Computed values

At the derived from AMSET without the carriers' screening of phonons (r2SCAN's bands fitted to HSE06's, with spin-orbit coupling), and from the phonons' Boltzmann equation (r2SCAN+rVV10) level, YCu2ScTe4 (space group P3m1) (temperature: 300) shows a peak figure of merit with holes at 300 K for the calculated lattice of 0.064.